DFT results

Crystal & Space group & System & Method & Remark & Result \\
\hline
V$_{3}$PdN & Pm-3m & - & MACE-MPA-0 (machine-learned potential) & - & mean atomic volume 12.2 Å^3/atom \\
YbPt & Pm-3m & under biaxial strain of -1.2% in the (111) plane & DFT (r2SCAN) & doubtful & lattice parameter along the a axis 3.426 Å; average nearest-neighbour interatomic distance 2.951 Å; shortest Pt–neighbor distance in the first coordination shell 2.951 Å; maximum first-shell Pt–neighbour separation r$_{max}$ 3.016 Å; strain perpendicular to the (111) plane 1.238 % \\
Mg$_{2}$Hg$_{4}$SSe$_{5}$ & P3m1 & -3% (0001) biaxial strain, out-of-plane dimension fixed & hybrid DFT (HSE06) & - & calculated band-gap energy 0.51 eV \\
In$_{8}$Ge$_{3}$ & C2/m & under biaxial strain of +3.6% in the (001) plane & BEEF-vdW & doubtful & mean density of states in a window of roughly ±0.4 eV centred on E$_{F}$ 0.454 states/eV per atom \\
ordered TaRhAs$_{0.75}$P$_{0.25}$ & Pm & - & PET-OMat-S (machine-learned potential) & - & bulk elastic modulus 204 GPa \\
Ni$_{6}$AgAl$_{2}$ & Fmmm & at the lattice parameters of Pd$_{6}$AgAl$_{2}$ & HSE12s & - & calculated band-gap energy 0.00 eV \\
MoCo$_{2}$Ti & I4/mmm & - & MACE-MPA-0 (machine-learned potential) & - & lowest zone-center optical phonon frequency (negative if imaginary) 123.2 cm-1 \\
MnOs$_{3}$Al$_{2}$ & Cmmm & under an applied pressure of 8 GPa & DFT (LDA) & - & calculated band-gap energy 0.00 eV \\
Zr$_{2}$TaS$_{5}$Te & Cm & under biaxial strain of +1% in the (001) plane & r2SCAN+D3(BJ) & - & mean atomic volume 23.6 Å^3/atom \\
N$_{2}$O & Pnma & under an applied pressure of 2 GPa & GAM & doubtful & directionally averaged hole effective mass (harmonic mean) 4.886 mₑ \\
Ti$_{6}$NiAl & Pm-3 & under biaxial strain of -0.5% in the (001) plane & PET-OMAD-S (machine-learned potential) & - & mean atomic volume 15.1 Å^3/atom \\
ordered Hg$_{0.6}$Zn$_{0.4}$Se & Cm & +3% uniaxial deformation along [100] & DFT (r2SCAN) & - & lattice parameter along the a axis 14.44 Å; lattice parameter b 4.188 Å; unit-cell edge length c 10.36 Å; density ρ 6.951 g/cm^3; average nearest-neighbour interatomic distance 2.534 Å; shortest Hg–neighbor distance in the first coordination shell 2.674 Å \\
Ca2ZnSn & Fm-3m & - & DFT-PBEsol & - & reflectivity at 589 nm 52.42 %; n at 589 nm 2.461; extinction coefficient at 589 nm 2.951; n at 193 nm 0.609; extinction coefficient at 193 nm 1.569 \\
ordered In$_{0.5}$Ga$_{0.5}$As$_{0.5}$Sb$_{0.5}$ & P4/mmm & - & DFT (r2SCAN) & - & lattice parameter along the a axis 4.025 Å; unit-cell edge length c 5.838 Å; density ρ 6.694 g/cm^3; average nearest-neighbour interatomic distance 2.846 Å \\
HfZr3Sn2As2 & P3m1 & - & DFT (r2SCAN) & - & mean atomic volume 22.3 Å^3/atom \\
NiGeO3 & R-3 & - & hybrid DFT (HSE06) & - & enthalpy of formation -1.68 eV atom⁻¹ \\
ordered In$_{0.5}$Ga$_{0.5}$BN$_{2}$ & I-42m & - & DFT-PBEsol & - & shear sound speed (polycrystalline) 4.846 km s⁻¹; Θ$_{D}$ (elastic) 766.8 K \\
GdAuOS & Cmme & - & SevenNet-0 (machine-learned potential) & - & arithmetic mean of the Voigt and Reuss shear moduli 30.03 GPa; VRH Young's modulus 80.46 GPa; isotropic Poisson ratio (VRH) 0.340; longitudinal sound speed in the polycrystalline material 3.671 km s⁻¹; shear sound speed (polycrystalline) 1.809 km s⁻¹; Θ$_{D}$ (elastic) 229.9 K \\
SrLi$_{2}$S$_{2}$ & I4$_{1}$/amd & - & SevenNet-0+D3(BJ) (machine-learned potential) & - & bulk elastic modulus 43 GPa \\
Sr$_{2}$GePtO$_{6}$ & Fm-3m & - & DFT (r2SCAN) & - & mean atomic volume 11.8 Å^3/atom \\
L12 PuAl$_{3}$ & - & - & mBEEF & - & mean atomic volume 18.4 Å^3/atom \\
TiNi$_{2}$Si$_{6}$ & P-3m1 & - & TASK & - & mean density of states in a window of roughly ±0.2 eV centred on E$_{F}$ 0.306 states/eV per atom \\
HfVW$_{2}$N$_{2}$ & Amm2 & - & optB86b-vdW & - & mean density of states in a window of roughly ±0.2 eV centred on E$_{F}$ 0.563 states/eV per atom \\
MnCu$_{4}$In & F-43m & ferromagnetic alignment & AM05 & - & total magnetic moment per atom 0.67 μB/atom \\
Rb2SnH5F & I4mm & - & hybrid DFT (HSE06) & doubtful: two programs disagree under PBEsol & shortest F–neighbor distance in the first coordination shell 2.178 Å; maximum first-shell F–neighbour separation r$_{max}$ 2.178 Å \\
Pd$_{3}$Ni$_{3}$Ag$_{2}$AuSn$_{6}$ & R3 & - & HSEsol & - & calculated band-gap energy 0.00 eV \\
NbNi$_{2}$Zn$_{3}$ & P4/mmm & - & DFT (r2SCAN) & - & mean atomic volume 13.0 Å^3/atom \\
TaNb$_{2}$Mo$_{8}$ & C2/m & under biaxial strain of -1% in the (001) plane & r2SCAN+SOC & - & mean density of states in a window of roughly ±0.4 eV centred on E$_{F}$ 0.486 states/eV per atom \\
Ru$_{2}$VO$_{6}$ & P4$_{2}$/mnm & - & hybrid DFT (HSE06) & - & elastic constant C$_{33}$ 353.8 GPa; elastic constant C$_{44}$ 136.7 GPa; isotropic Poisson ratio (VRH) 0.337; longitudinal sound speed in the polycrystalline material 8.266 km s⁻¹; shear sound speed (polycrystalline) 4.100 km s⁻¹; Θ$_{D}$ (elastic) 636.3 K \\
ordered ZnS$_{0.5}$Se$_{0.25}$Te$_{0.25}$ & Pm & under biaxial strain of -1.6% in the (001) plane & evGW0@r2SCAN & - & calculated band-gap energy 2.02 eV \\
NiMo5Ir2 & P-4m2 & - & DFT (r2SCAN) & - & mean density of states in a window of roughly ±0.2 eV centred on E$_{F}$ 0.978 states/eV per atom \\
Hf₄WCN₄ & I4mm & - & MACE-MPA-0 (machine-learned potential) & - & bulk elastic modulus 303 GPa \\